Crystal	Space group	Theory	Remark	Bulk modulus B [GPa]	measured
orthorhombic Ag₂GeSSe₂	Cmc2₁	DFT (PBEsol)	-	54	-
chalcopyrite BeSiAs₂	-	DFT (r2SCAN)	-	84	-
Ni6Cu5Al	Immm	SevenNet-0 (machine-learned potential)	-	179	-
hexagonal FeCo₄Pt	P6/mmm	DFT (PBEsol)	-	233	-
cubic elemental tantalum (Ta)	Im-3m	vdW-DF3-opt2	-	200	bulk modulus 205.7 GPa (isothermal, piston-cylinder compression)
triclinic Al₂Se₂S	P1	PET-MAD-S 1.6 (machine-learned potential)	-	34	-
monoclinic BaSrTl₄O₄	P2/m	rev-vdW-DF2	doubtful: it relaxed to a cell whose proportions differ from the given one's by over 8%	35	-
monoclinic CsPdTe	C2/m	SevenNet-0 (machine-learned potential)	-	13	-
monoclinic HfZrNiGeSi	Cm	SevenNet-l3i5 (machine-learned potential)	-	156	-
tetragonal Sc₂MnGe₂	P4/mbm	DFT (PBEsol)	not the ground state	97	-
cubic K₂PdH₆	Fm-3m	DFT (PBEsol)	-	17	-
monoclinic BeZn₂TeSe₂	Cm	hybrid DFT (HSE06)	-	61	-
Ca3Ag3PSb2	P-62m	PET-OMat-S (machine-learned potential)	-	51	-
CaIr2O6	P-31m	DFT (PBEsol)	doubtful	103	-
tetragonal In₃PAs₂	I-4m2	DFT (PBEsol)	-	60	-
orthorhombic CaTi₂InGa₃	Fmm2	PET-OMat-S (machine-learned potential)	-	70	-
monoclinic Mg₂Cd₈S₆TeSe₃	Pm	PET-OMAD-S (machine-learned potential)	-	53	-
rhombohedral NaSrPb₃B₃N₆	R-3m	DFT (r2SCAN)	-	81	-
tetragonal SnGeSi₅C	I-4	DFT (r2SCAN)	-	103	-
tetragonal Nb₆Zn₂Mg₃In	I4mm	PET-OMat-S (machine-learned potential)	-	111	-
cubic V₆IrAu	Pm-3	DFT (r2SCAN)	-	230	-
HfTiAg2	Cmm2	DFT (r2SCAN)	-	126	-
cubic platinous sulfide (PtS)	Fm-3m	DFT (PBEsol)	-	179	-
CaYAgTe3	Cmcm	MACE-MPA-0 (machine-learned potential)	-	36	-
V4MoIr5	P4/mmm	DFT (PBEsol)	-	309	-
cubic ScMnRh₂	Fm-3m	DFT (r2SCAN)	-	158	-
tetragonal NaAg₂AsO₄	I-42m	MACE-MPA-0 (machine-learned potential)	-	56	-
orthorhombic YCuHf₂N₄	Cmcm	hybrid DFT (HSE06)	-	209	-
tetragonal AZTS (Ag₂ZnSnS₄)	I-42m	DFT (r2SCAN)	-	62	-
tetragonal Pd₂Zn₅	P4/mbm	DFT (PBEsol)	-	125	-
rhombohedral MnZnCr₃AlSe₈	R3m	MACE-MPA-0 (machine-learned potential)	-	66	-
monoclinic YSc₂In₃Te₆	C2/m	PET-OMAD-S (machine-learned potential)	-	33	-